Computed values

| Crystal | Symmetry | Case | Theory | Result |
|---|---|---|---|---|
| Hf2CN | R-3m | S substituting for N, 1 in 7 | DFT (PBE) | D(E) averaged from about 0.4 eV below to about 0.4 eV above E<sub>F</sub> 0.244 states/eV per atom |
| trigonal Ge<sub>6</sub>Si<sub>5</sub>C | P3m1 | neutral Ge-on-Si antisite (Ge<sub>Si</sub>) (site 5 of 5), 36-site supercell | DFT (PBEsol) | D(E) averaged from about 0.4 eV below to about 0.4 eV above E<sub>F</sub> 0.095 states/eV per atom |
| orthorhombic TiMo<sub>2</sub>RuN<sub>2</sub> | Imm2 | W dopant on a Mo site (W<sub>Mo</sub>) (site 2 of 2), 25% W substitution | r2SCAN meta-GGA | D(E) averaged from about 0.4 eV below to about 0.4 eV above E<sub>F</sub> 0.498 states/eV per atom |
| tetragonal CoAgAl<sub>2</sub> | P4/mmm | - | r2SCAN meta-GGA | D(E) averaged from about 0.4 eV below to about 0.4 eV above E<sub>F</sub> 0.248 states/eV per atom; degree of spin polarisation around E<sub>F</sub> 12.99 %; largest on-site spin moment 0.768 Bohr magnetons |